formula; symmetry; system; method; computed surface band gap [eV]
Tl2Pb(SeO4)2; R-3m; (11-20) surface, ending in 2 O over Tl2PbSe2O4; r²SCAN+rVV10; 3.93
argyrodite Ag₇PS₆; -; (110)-oriented surface, top layer AgS₂, then 2 Ag; r2SCAN meta-GGA; 1.14
triclinic Pb(AsF₆)F; P1̄, triclinic; (101)-oriented surface, top layer F, then Pb and F; r²SCAN+rVV10; 5.01
triclinic K₄MgW₃O₁₂ (potassium magnesium tungsten oxide); P1̄, triclinic; (010)-oriented surface, top layer O, then K; r2SCAN meta-GGA; 5.13
α-MgSO₄; -; (112)-oriented surface, top layer O, then O and O; r2SCAN meta-GGA; 6.13
AsSe2; C2/m; (310) surface, ending in Se over Se and As; r²SCAN+rVV10; 0.73
zinc-blende GaSb; F4̄3m, cubic; (110)-oriented surface, top layer GaSb, then GaSb; r²SCAN+rVV10; 0.51
triclinic MnMo₂F₁₂ (manganese molybdenum fluoride); P1̄, triclinic; (001)-oriented surface, top layer F, then F and F; r²SCAN+U+rVV10; 1.74
Y3Si2O8Cl; Pnma; (110) surface, ending in 2 O (out of O3Cl) over OCl (out of O3Cl) and O; r2SCAN meta-GGA; 3.34
trigonal SrMg₂Bi₂ intermetallic; P3̄m1, trigonal; (101̄0)-oriented surface, top layer a half-occupied layer of Sr, then MgBi; r²SCAN+rVV10; 0.95
tetragonal ordered Ga₀.₇₅Al₀.₂₅P; I4̄2m, tetragonal; (102)-oriented surface, top layer Ga₃AlP₄, then Ga₃AlP₄; r2SCAN meta-GGA; 1.39
hexagonal BaHfSi₃O₉; P6̄c2, hexagonal; (112̄0)-oriented surface, top layer a half-occupied layer of Si₂O₄, then O; r2SCAN meta-GGA; 2.82